We ran r2SCAN on TcVNaO<sub>5</sub> (No. 15) and found that its ρ is 4.12 g cm⁻³ and its crystal binding energy relative to isolated atoms is 5.46 eV per atom.

When Y<sub>2</sub>Sr<sub>3</sub>Si<sub>3</sub> (No. 62) is calculated with r2SCAN, the magnetic moment per atom is 0.0 μ_B/atom.

We ran r²SCAN+rVV10 on CrIn<sub>2</sub>Te<sub>6</sub> (No. 1) (remark: the magnetic order is undecided) and found that its magnetic moment per atom is 0.1 μ_B/atom.

When Pt<sub>3</sub>Co<sub>13</sub> (No. 25) is calculated with r2SCAN, the ρ is 12.01 g cm⁻³, the energy above the lowest-energy combination of other phases is 24 meV atom⁻¹, the crystal binding energy relative to isolated atoms is 4.97 eV per atom and the density of states at the Fermi level is 0.69 per eV per atom.

We ran HSE06 on Zr<sub>3</sub>Hf<sub>4</sub>GeO<sub>16</sub> (No. 115) and found that its formation energy from the elements is -3.3 eV per atom.

We ran r2SCAN on lanthanum monofluoride (No. 164) and found that its cell volume per atom is 24 Å³ per atom.

We ran r2SCAN on In<sub>5</sub>Ru<sub>2</sub>Mg<sub>3</sub> (No. 166) and found that its formation energy from the elements is -0.2 eV per atom.

When Si<sub>2</sub>O<sub>3</sub>NH (No. 24) is calculated with r²SCAN+rVV10, the ρ is 1.95 g cm⁻³ and the crystal binding energy relative to isolated atoms is 5.84 eV per atom.

We ran HSE06 on OsMg<sub>2</sub>Tl<sub>3</sub>O<sub>9</sub> (No. 165) and found that its formation energy from the elements is -1.2 eV per atom.

When Cu<sub>4</sub>YSrBaO<sub>8</sub> (No. 38) is calculated with r2SCAN, the ρ is 5.90 g cm⁻³, the energy above the lowest-energy combination of other phases is 12 meV atom⁻¹, the crystal binding energy relative to isolated atoms is 4.98 eV per atom and the density of states at the Fermi level is 0.16 per eV per atom.

We ran r2SCAN on BeSe (P63/mmc) and found that its formation energy from the elements is -0.4 eV per atom.

We ran GW (G0W0@r²SCAN) on Al3OF7 (C2) and found that its calculated bandgap is 10.7 eV.

We ran HSE06 on NiTi2NbN5 (Cm) and found that its calculated minimum direct band gap is 1.93 eV and its ρ is 5.41 g cm⁻³.

We ran r2SCAN on TaRuBa<sub>2</sub>O<sub>6</sub> (No. 225) and found that its calculated bandgap is 0.0 eV.

When TiY<sub>2</sub>LaLiO<sub>7</sub> (No. 4) is calculated with r2SCAN, the magnetic moment per atom is 0.0 μ_B/atom.

When ordered In<sub>0.5</sub>Ga<sub>0.5</sub>N (No. 33) is calculated with r2SCAN, the formation energy from the elements is -0.4 eV per atom.